Simulation summary

CdZn7S7Se in Pm, neutral Cd interstitial, 32-atom cell, from the pure elements by HSE (remark: doubtful: it includes the strain energy of another functional's geometry) → defect formation energy 3.93 eV
SnZnNb4C2 in P-6m2, neutral Sn-on-Nb antisite (Sn_Nb) (site 1 of 2), 32-atom cell, from the pure elements by r²SCAN → defect formation energy 4.64 eV
Hf3P in Cmcm, neutral vacant P site (Va_P), 24-atom cell, Hf-rich by GGA-PBEsol → defect formation energy 1.35 eV
TiRb2BrI5 in I4mm, neutral I-on-Br antisite (I_Br), 36-atom cell, from the pure elements by HSE → defect formation energy 0.58 eV
ordered PbS0.75Se0.25 in P2/m, neutral Se-on-S antisite (Se_S) (site 2 of 3), 32-atom cell, from the pure elements by r2SCAN+rVV10 → defect formation energy 0.12 eV
ZrSeTe, neutral vacant Te site (Va_Te) in a sheet, 36-atom cell, from the pure elements by PET-OMAD-S (machine-learned potential) → defect formation energy 1.77 eV
Pt2Mg5 in P-1, neutral vacant Mg site (Va_Mg) (next to 5 Mg and 3 Pt), 28-atom cell, Pt-rich by r²SCAN → defect formation energy 0.36 eV
Ni4ZrP2 in P42/mnm, neutral vacant Zr site (Va_Zr), 28-atom cell, from the pure elements by r²SCAN → defect formation energy 3.59 eV